First-principles data

Compound & System & Method & Remark & XPS chemical shift of Zr 3d5/2 from the substrate component [eV] \\
\hline
hydroxylated monoclinic ZrO$_{2}$($\bar{1}$11) surface (4.5 bridging OH/nm²) & surface Zr atom (bonded to 6 O, and to N of the adsorbate; 1.5 Å below the adsorbate-free surface's top heavy atom) beside the adsorbed product of the step O-Zr(NMe2)3* + H2O → O-Zr(NMe2)2(OH)* + HNMe2 (earlier: Zr(NMe2)4 binds at O-H and loses NMe2 as HNMe2), adsorbed at an areal density of 0.75/nm² & HSE06 ΔSCF on r2SCAN+rVV10 geometries & its lab check passed, but had no case like this; the product may have lower forms; less sure for a transition metal in a compound & -0.07 \\